When monoclinic ordered HfMo0.5W0.5O5 [Pm] is calculated with GGA-PBEsol, the average electron effective mass is 2.52 m_e.